amorphous Al73Ta27 oxide by r²SCAN+rVV10 (remark: a learned potential made the glass) => density (d) 4.978 g/cm3, modulus of elasticity 136 GPa, mean cation coordination number 4.90, average bond length d_avg 1.864 Å, formation energy per atom -3.15 eV/atom
non-crystalline 60.2HfO2-16.1SiO2-16.1ZrO2-7.5Al2O3 (mol%) by r²SCAN with HSE06's shift (remark: a learned potential made the glass) => calculated optical band gap E_g from the Tauc plot 5.37 eV, refractive index n at λ = 633 nm 1.987
non-crystalline 53.8In2O3-29.2SnO2-16.9MgO (mol%) by r²SCAN with HSE06's shift (remark: a learned potential made the glass) => refractive index n at λ = 633 nm 2.093
amorphous In70Al16Si14 oxide by r²SCAN (remark: a learned potential made the glass) => ε_s 14.8